Calculated properties

YbTe3O8 (P-1)
functional: r²SCAN
density of states at the Fermi energy: 0.46 per eV per atom

Sr3Rh4Zn4 (I-43m)
functional: r²SCAN
real permittivity ε′ at 633 nm: -8.8
imaginary dielectric function ε2(633 nm): 17

Ta6Nb3Ru (P21/m, no. 11)
functional: r²SCAN
intraband plasma frequency: 4.40 eV
vF,rms: 3.47 ×10⁵ m/s
ρλ: 9.77 ×10⁻¹⁶ Ω m²
smallest principal plasma frequency: 4.28 eV
largest principal plasma frequency: 4.63 eV
resistivity–mean free path product along the best axis: 8.79 ×10⁻¹⁶ Ω m²

Ba2RhIr3Sn4 (P-4m2)
functional: r²SCAN
intraband plasma frequency: 3.28 eV
vF,rms: 3.86 ×10⁵ m/s
ρλ: 19.1 ×10⁻¹⁶ Ω m²
smallest principal plasma frequency: 1.66 eV
largest principal plasma frequency: 3.84 eV
resistivity–mean free path product along the best axis: 13.9 ×10⁻¹⁶ Ω m²

Y3Ni6Ge2 (Im-3m, no. 229)
functional: r²SCAN
elastic tensor component C11: 191 GPa
elastic tensor component C12: 87.8 GPa
elastic tensor component C44: 82.4 GPa

La12Y3Sc (P4/mmm)
functional: r²SCAN
average QTAIM charge of La: 0.01 e
average QTAIM charge of Y: 0.03 e
average QTAIM charge of Sc: -0.22 e

Cr2FeIr9 (P4/mmm, no. 123)
functional: r²SCAN
cell volume per atom: 13.8 Å3/atom

La3Rh8Sn (R3m, no. 160)
functional: r²SCAN
PDOS(EF) of lanthanum 5d orbitals per eV per atom of La: 0.35
PDOS(EF) of lanthanum 4f orbitals per eV per atom of La: 0.053
PDOS(EF) of rhodium 4d orbitals per eV per atom of Rh: 0.79
PDOS(EF) of tin 5s orbitals per eV per atom of Sn: 0.086
PDOS(EF) of tin 5p orbitals per eV per atom of Sn: 0.25